First-principles data

tetragonal BeAl2SiN4 in I-42m; DFT-r2SCAN; electron effective mass: 0.37 m₀